First-principles data

Within ωB97M-V//ωB97X-D3(BJ), the gas-phase dissociation SnH(CF3)⁻ → SnH⁻ + CF3 (remark: not checked against measurements) is found to have an energy change on dissociation at 0 K of 3.04 eV.

the gas-phase dissociative electron attachment e⁻ + GeCp2 → GeCp⁻ (rearranged) + Cp was studied in r2SCAN-D4//ωB97X-D3(BJ) (remark: not checked against measurements), where its thermodynamic threshold (T = 0 K) equals 1.88 eV.

the hydrolytic cleavage of the B–F bond of [BF₃–F]⁻ by aqueous acid (H₃O⁺) (reactants plus 3 explicit H2O, etchant conc. 1 M, direct non-adduct route) was studied in r2SCAN-D4/SMD//B3LYP-D4 (remark: this method missed its lab check), where its Gibbs free energy of the reactant complex relative to the separated reactants at 25 °C equals 18.3 kJ/mol, its ΔG(TS) vs. isolated reactants at 25 °C (B–O formation, B–F scission, 2 H transfers) equals 115.4 kJ/mol and its ΔG of the product complex vs. separated reactants (25 °C) equals 42.3 kJ/mol.

BuNH2 adsorbed on Mo(110), with half a layer of O in threefold hollows (2×1) (undissociated, 0.89 molecules/nm²) was studied in r2SCAN+rVV10, where its adsorption-induced deformation energy of the surface equals 0.24 eV, its adsorbate deformation energy equals 0.06 eV, its interaction energy of adsorbate and substrate frozen in their adsorbed geometries equals -1.90 eV and its non-local van der Waals contribution to the adsorption energy equals -0.52 eV.

Within HISS, a V_O complex with 2 N replacing 2 neighboring O, near the a-HfO₂/a-In₂O₃ interface (d_int = 5.4 Å (in a-HfO₂, from interface #1)) (remark: one site in one model; shallow levels aren't counted; the defect moves or rebonds away from this site; includes a wider rearrangement of the stack) is found to have a Fermi-level-independent charge state in the band gap of amorphous In₂O₃ of 4 e.

Within r2SCAN+rVV10, one Zn atom on suspended single-layer 1H-WS₂ with a vacancy cluster of one W plus its six nearest-neighbour S atoms (at the site where it adsorbs) (remark: this method missed its lab check) is found to have an out-of-plane distance from the centre plane of the sheet of 0.00 Å.

Within HSE06, wurtzite GaN with 4.17% Li and 4.17% Nb on the cation sublattice (relaxed lattice parameters and positions (zero stress), one Ga₄₄Li₂Nb₂N₄₈ SQS, no configurational averaging) (remark: not checked against measurements) is found to have a static dielectric constant in the c-plane, strain-clamped of 9.92 and a static dielectric constant along c at fixed strain of 11.40.

The reaction Si2H6(g) → SiH3* + SiH3* (dissociative adsorption; the two halves go to the two atoms of one dimer) at whichever two nearby dimer atoms give the lowest path (bare Ge and bare Ge) on clean Ge/Si(001)-(2×1) surface with three Ge layers on top (2.36 nm² surface cell) was studied in RPBE//r2SCAN+rVV10 (remark: r2SCAN+rVV10 missed its lab check on barriers), where its activation energy from the adsorbed state equals 1.01 eV, its TS energy vs. separated reactants equals 1.24 eV, its barrier for the reverse reaction equals 2.20 eV and its overall barrier height, largest energy difference between any state and a later, higher one equals 1.24 eV.